First-principles data

| crystal | symmetry | system | method | remark | result |
|---|---|---|---|---|---|
| amorphous In-Ga-Zn-O (In:Ga:Zn = 1:4:1) | - | O atom (bonded to 3 Ga; 3.69 Å from the defect) at an O vacancy holding two H (charge +2; as one H on metal and a hydroxyl; the missing O was bonded to 3 Ga and 1 Zn; nearest metals Ga at 1.8 Å, Ga at 2.0 Å, Ga at 2.4 Å, Zn at 2.7 Å and Ga at 3.5 Å) | r2SCAN meta-GGA | not checked against measurements; a learned potential made the glass; without the cell's charged background, about 0.2 eV higher per unit of positive charge; with the core hole its sign may differ | initial-state contribution to the O 1s binding energy shift from the average over O atoms in the defect-free film -0.18 eV; initial-state O 1s core-level binding energy shift relative to the same atom in the defect-free structure 0.12 eV |
| atomic O on the Si-terminated hexagonal MoSi2(10-11) surface | - | the most weakly bound atom of an adsorbed layer of 9.8 O atoms/nm² (7 per cell), with the others left on the surface, most stable site | rev-vdW-DF2 | the layer reconstructs the surface, and other reconstructions may be lower | vertical position of O above the clean surface's outermost atoms 0.50 Å; distance between O and the closest Si atom 1.66 Å; distance between O and the closest Mo atom 2.01 Å; d(O–O) to the nearest other atom of the adlayer 2.74 Å; Bader charge on O -1.30 e |
| otherwise H-terminated Si(001)-(2×1) | - | reaction GeCl3* + H* → GeCl2* + HCl(g) (elimination from an adsorbed fragment; the group's Cl leaves with the other site's H) at neighbouring atoms of two dimers in one row (Ge-GeCl3 and Ge-H), 2.36 nm² cell | r²SCAN+rVV10 | - | ZPVE correction to the barrier -0.11 eV |
| amorphous In-Ga-Zn oxide (In:Ga:Zn = 3:2:1) | - | Ga atom (bonded to 4 O at 1.80 to 1.90 Å), defect-free, quenched sample 7 | r2SCAN meta-GGA | such values missed their lab check; a learned potential made the glass | ⁷¹Ga QCC (C_Q) 18.7 MHz; quadrupolar asymmetry parameter η_Q 0.03 |
| AlN | - | defect pair of an Y substitutional on Al and a Zn substitutional on Al, charge +1, spin 1, about C1 symmetry, nucleus: Al with 4 N at 1.87 to 1.91 Å, 4.61 Å from the atom with the most spin | HSE06 hybrid DFT | the isotropic part lacks core polarization | isotropic ²⁷Al HFCC -12.3 MHz; axial part b of the aluminum-27 hyperfine interaction (A∥ = A_iso + 2b) 0.56 MHz |
| activated complex in the gas-phase protolytic reaction between Sn(CH3)4 and PH3 that yields Sn(CH3)3(PH2) and CH4 | - | singlet path | ωB97X-D3(BJ) | - | r_Sn–C (breaking bond) 2.40 Å; breaking-bond Sn-C MBO 0.52; r_H–P (breaking bond) 1.93 Å; breaking-bond H-P MBO 0.42; Sn···P separation in the nascent bond 2.99 Å; forming-bond Sn-P Mayer BO 0.33 |
| aqueous conversion of [Zr(C8H4O4)(OH)2(H2O)3] (capped octahedral, singlet, ligand bound by 2 carboxyl O) to [Zr(C8H5O4)(OH)3(H2O)2] (octahedral, singlet, ligand bound by 1 carboxyl O, protonated at carboxyl O) | - | balanced by liquid water; ligand, in any protonation state: phthalate | PBE0-D3(BJ)/SMD//B3LYP-D4 with no outer waters | not checked against measurements | standard Gibbs energy difference (products − reactants) at 25 °C 0.8 kJ/mol |
| gas-phase ligand-exchange reaction TaCl5 + GeH4 → TaHCl4 + GeH3Cl | - | - | ωB97X-D3(BJ) | - | activation entropy at 298 K and 1 bar relative to the separated reactants on the singlet surface -136.6 J/(mol K); zero-point energy correction to the activation enthalpy from separated reactants (singlet pathway) 6.3 kJ/mol |
| In interstitial in a-La2Si2O7 | - | charge 0, mean over cells' lowest sites | r²SCAN+rVV10 on r²SCAN geometries | not checked against measurements; a learned potential made the glass | formation energy in the In-rich limit (bulk In reference) 1.84 eV; solution energy referenced to the isolated In atom -0.80 eV |
| clean GaSb (110) | - | reaction Si (adatom) + Ga (top layer) → Si (top layer) + Ga (adatom) (incorporation of an adatom), 1.58 nm² cell | r²SCAN+rVV10 | not checked against measurements | incorporation energy ΔE (exothermic negative) -0.68 eV |
| α-cristobalite SiO2(101) surface with 4.9 single silanol groups per nm² | - | band of the O-H stretch of hydrogen-bonded OH bonded to Si (the higher in wavenumber of 2 such; one mode per cell) at the reacting site after the step O-HfCl3* + HCOOH → O-HfCl2(O2CH)* + HCl (earlier: HfCl4 binds at O-H and loses Cl as HCl), 1.6 nm² cell | r²SCAN+rVV10 | such values missed their lab check in r2SCAN+rVV10; the product may have lower forms | harmonic vibrational frequency 3693 1/cm; vibrational wavenumber in the harmonic approximation with hydrogen exchanged for deuterium 2690 1/cm |
| alpha-Al2O3 | R-3c | Cl on O's site next to Ge on Al's site, charge -2, atom: Ge with 3 O at 2.05 to 2.11 Å, 1 Al at 2.46 Å and 1 Cl at 2.65 Å, part of the defect | PBEsol ΔSCF on r²SCAN geometries | such values missed their lab check | Ge 2p core-level binding energy shift relative to substitutional Ge on the Al site in charge state +1 -5.53 eV |
| bare iridium (111) substrate | - | band of the bend of CH bonded to two C and Ir (mixed with the skeletal bend at CH bonded to two C and Ir; the 6th highest in wavenumber of 6 such; one mode per cell) at the reacting site after the step Pt(MeCp)Me3 → Pt(MeCp)Me2* + Me*, 1.0 nm² cell | rev-vdW-DF2 | such values missed their lab check in r2SCAN+rVV10; other bonds also changed, which the equation doesn't show; the product may have lower forms | harmonic vibrational frequency 599 1/cm |
| bare rutile TiO2(110) | - | ligand transfer O* + COF2 → O-COF* + F*, which hands F to a top Ti atom (originally bonded to 5 O), 1.15 nm² cell | transition-state theory on r²SCAN+rVV10 | not checked against measurements; sensitive to the slab's thickness | log10 r (r in s⁻¹ per free site) from the gas phase at 1 Torr, 250 °C 2.7; log10 r (r in s⁻¹ per free site) from the gas phase at 1 Torr, 350 °C 2.2; common logarithm of the elementary-step rate constant in s⁻¹ at 150 °C, referenced to the adsorbed state 2.5; common logarithm of the elementary-step rate constant in s⁻¹ at 250 °C, referenced to the adsorbed state 4.4; common logarithm of the elementary-step rate constant in s⁻¹ at 350 °C, referenced to the adsorbed state 5.7 |
| o-HfO2 | Pca21, no. 29 | defect pair of a Ti substitutional on Hf and interstitial H, charge -2, spin 1/2, about C1 symmetry, nucleus: Ti with 7 O at 2.08 to 2.47 Å, part of the defect and with the most spin | PBEsol on HSE06 geometries | the electron may be partly the host's own | Voronoi atomic spin population ρ 0.869 electrons |
| hydroxylated β-Ga2O3 substrate, (010) face, OH site density 5.8 nm^-2 (terminal) and 5.8 nm^-2 (bridging) | - | reaction O-H* + AlMe3 → O-AlMe2* + CH4 (first ligand exchange), 1.37 nm² cell | r²SCAN+rVV10 | - | ZPE correction to the activation barrier, relative to the adsorbed state -0.08 eV; ΔZPE of the transition state relative to the separated reactants -0.01 eV; zero-point vibrational contribution to ΔE_ads in the pre-reaction state 0.07 eV; change in zero-point energy from the separated reactants to the separated products 0.07 eV |
| CdTe | - | defect pair of an Ag substitutional on Cd and interstitial H, charge 0, C3v symmetry | RPBE at r²SCAN's lattice | - | defect bond length d_H-Te from a single-k-point calculation in the 64-site supercell 1.717 Å |
| polar orthorhombic (Pca21) HfO2 with Sc on 12.5% of the cation sites and compensating vacancies on 3.12% of the O sites | - | (111) film at 0% biaxial strain, one quasi-random Hf28Sc4O62 cell, uniform polarization reversal with the polar and spacer layers swapping roles | r²SCAN+rVV10 | - | mean anion displacement relative to the cations 0.492 Å; effective charge per anion over the polarization reversal path -1.95 e |
| 4H-SiC(0001), with one OH on each top Si atom | - | ordered monolayer of the aminosilane C8H21NSi (O-H* + R-SiMe2(NMe2) → O-SiMe2R* + HNMe2, R = butyl), 2.04 molecules per nm², 1 per cell | BEEF-vdW on rev-vdW-DF2 geometries | not checked against measurements; on the hexagonally stacked one of this polytype's two terraces | SAM formation energy per molecule vs the unfunctionalized surface and gas-phase precursor (negative if exothermic) -0.37 eV |
| cubic BAs | - | interstitial Co diffusion, path: the lowest for long-range travel, charge 0 | r2SCAN meta-GGA | not checked against measurements | lowest eigenvalue of the saddle-point elastic dipole tensor relative to the orientation-averaged ground state (positive for lattice expansion) -1.6 eV; intermediate principal component of the activation elastic dipole, saddle point minus orientation-averaged ground state (positive if it expands the crystal) 5.0 eV; maximum eigenvalue of the elastic dipole difference P_saddle − ⟨P_gs⟩, with ⟨ ⟩ the average over orientations (positive = expansive) 7.8 eV |
| V_P near the interface of a HfO2 layer on the In-terminated InP(001) surface | - | 8.0 Å into the InP from interface 1, the upper cation-terminated (001) face of InP against HfO2, at a site bonded to 4 In | HSE06 hybrid DFT | one site in one model | net spin polarization N↑ − N↓ in charge state +3 0.00 μB; d(In–In), shortest across the vacancy in the +3 charge state 5.01 Å |
| C2H5(a) → CH3(a) + CH2(a), RuAl(110), Al/Ru termination | - | - | r²SCAN+rVV10//rev-vdW-DF2 | the same calculation in rev-vdW-DF2 missed its lab check; the slab's lower magnetic state isn't used | forward activation barrier from the adsorbed reactant 1.22 eV |
| otherwise H-covered Si(001)-2×1 | - | reaction Ga(CH3)2* + H* → GaCH3* + CH4(g) (elimination from an adsorbed fragment; the group's CH3 leaves with the other site's H, and its Ga atom bonds to that site) at the two atoms of one dimer (Si-Ga(CH3)2 and Si-H), 2.36 nm² cell | r²SCAN+rVV10 | - | ZPVE correction to the barrier -0.04 eV; change in zero-point energy on reaction to the separated products 0.04 eV |
| RuO2 | P42/mnm, no. 136 | P at a vacancy trap on the Ru sublattice, P next to 6 O, including the vacancy's formation, P taken from P2 gas, removed Ru referred to the pure element | RPBE on rescaled r²SCAN geometries | not checked against measurements; run without spin, though r2SCAN would give the crystal moments | solution energy E_sol excluding zero-point energy -2.02 eV; E_sol incl. r2SCAN ZPE -1.97 eV |
| elementary step Mo(acac)* + H* → Mo* + Hacac* on the Mo(111) surface | - | Hacac: acetylacetone (enol), acac: acetylacetonate | optB88-vdW//rev-vdW-DF2 | this method puts whole depositions too far uphill | energy of reaction with all species adsorbed separately 0.97 eV |
| gaseous P(NCO)3 | - | name: tris(isocyanato)phosphine | binary-encounter-Bethe (BEB) theory on G0W0 levels//ωB97X-D3(BJ) | not checked against measurements | total electron impact ionisation cross-section at 12 eV 0.276 Å²; total electron impact ionisation cross-section at 15 eV 1.42 Å²; total electron impact ionisation cross-section at 20 eV 4.20 Å²; total electron impact ionisation cross-section at 30 eV 9.29 Å²; total electron impact ionisation cross-section at 50 eV 14.3 Å²; total electron impact ionisation cross-section at 70 eV 15.9 Å² |
| breakdown of the cyclopentadienyl complex Al(CH3CH(CH2)CH3)2(Cp) into Al(CH3CH(CH2)CH3)(Cp) and CH3CH(CH2)CH3 (all adsorbed) on the aluminum/rhodium-terminated (110) face of RhAl | - | - | harmonic transition-state theory on RPBE//rev-vdW-DF2 | an adsorbate's ring lies on the surface, and has nearly left its metal | log10 k_fwd (s⁻¹) at 200 °C 8.1; log10 k_fwd (s⁻¹) at 300 °C 8.8; log10 k_fwd (s⁻¹) at 400 °C 9.3; log10 k_b (s⁻¹ per site, unit coverages) at 300 °C 5.0 |
| luzonite Ga3AlAs4 | P-43m, no. 215 | Ca substitutional on Ga, an ordered alloy, with the pure elements as reservoirs | HSE06 hybrid DFT | not checked against measurements | formation energy (E_F = E_g/2) 0.42 eV; thermodynamically stable charge state at E_F = E_VBM + E_g/2 -1 e; formation energy at the VBM for charge state 0 1.08 eV; formation energy at the VBM for charge state -1 1.26 eV |
| amorphous In-Ga-Zn-O (In:Ga:Zn = 2:3:1) | - | Ga atom (neighbours O at 1.78, 1.85, 1.89 and 1.89 Å; nearest metal In at 3.09 Å; 2.41 Å from the defect) at an O vacancy (charge +1; the missing O was bonded to 1 In and 2 Ga; nearest metals In at 1.4 Å, Ga at 2.0 Å, Ga at 2.4 Å, In at 3.3 Å and Zn at 3.5 Å) | r2SCAN meta-GGA | not checked against measurements; a learned potential made the glass; this method's Ga and In couplings were 30 to 70% too small in two measured radicals; the isotropic part lacks core polarization; this form is never the stable one in HSE06 | isotropic hyperfine coupling a_iso of gallium-69 -12.8 MHz; ⁶⁹Ga hyperfine tensor principal component with the smallest absolute value -12.4 MHz; ⁶⁹Ga hyperfine principal value (intermediate in magnitude) -12.5 MHz; largest-magnitude ⁶⁹Ga A-tensor principal component -13.6 MHz |
| second transition state (TS2) for breaking the Si-N bond of the Si3N4 model cluster Si(NH2)2(OH)-NHSiH3 with HF2⁻(aq) | - | 6 further explicit waters, etchant at 1 mol/L, associative path; at this point: 3 H transfers | ωB97M-V/SMD//B3LYP-D4 | - | Si–N(leaving group) Wiberg bond index 0.58; IAO atomic charge at the Si centre 1.81 e; IAO atomic charge on the departing N atom -1.07 e |
| aqueous cleavage of the Si-O bond of SiH2(SiH3)-OH (a cluster model of silicon) by OH⁻ | - | 3 further explicit waters, etchant at 1 mol/L, associative path | ωB97M-V/SMD//B3LYP-D4 | this method missed its lab check | gas-phase electronic energy term in the Gibbs free energy barrier ΔG‡ at 25 °C 36.5 kJ/mol; implicit-solvent correction to the activation free energy at 25 °C 8.0 kJ/mol; ΔZPVE term in ΔG‡ (25 °C) -1.5 kJ/mol; ΔH‡_thermal (25 °C, excl. ZPE) -5.1 kJ/mol; entropic contribution (−TΔS‡) to the Gibbs free energy of activation at 25 °C 12.5 kJ/mol |
| hydrogen interstitial defect in a-Sn-Zn-O, Sn/Zn = 1/2 | - | charge -1, with H bonded to Zn at 1.59 Å, Zn at 1.68 Å, and 2.61 Å from the nearest O | r2SCAN meta-GGA | a learned potential made the glass; this method's wavenumbers just missed their lab check | ω_max of H (harmonic) 1761 1/cm; Bader charge of H -0.40 e |